First-principles data

Compound  Case  Method  Remark  Result
bare m-HfO2(-111) surface  W atom (in Cl5W; bonded to 5 Cl, and to O of the surface) of reacted WCl6 (split into Cl5W (on Hf and O) and Cl (on Hf)), coverage 0.76 per nm²  HSE06 ΔSCF on r2SCAN+rVV10 geometries  its lab check passed, but had no case like this; its calibration, in a metal, may not carry over; other products may be lower; less sure, as electrons probably drifted into a level that the hole pulls down; less sure for a transition metal in a compound  EB(W 4f7/2) (adsorbate-free surface E_vac = 0, calibrated to one experimental line) 41.57 eV
uncovered W(110) substrate  one impact of a neutral 25 eV H atom, incident along the normal, on a line that passes 0.87 Å from W at the top and 0.84 Å from W 2.1 Å below the top, slab at 0 K, depths below the host's highest atom, negative above it  r2SCAN molecular dynamics  one trajectory, not a mean; leaves out the loss to the electrons, which may be larger  lattice kinetic energy of the slab at time 5.6 fs 0.09 eV; lattice kinetic energy of the slab at time 6.5 fs 0.09 eV; lattice kinetic energy of the slab at time 18.3 fs 0.50 eV; lattice kinetic energy of the slab at time 31.6 fs 0.98 eV; lattice kinetic energy of the slab at time 37.7 fs 1.00 eV; lattice kinetic energy of the slab at time 43.8 fs 1.15 eV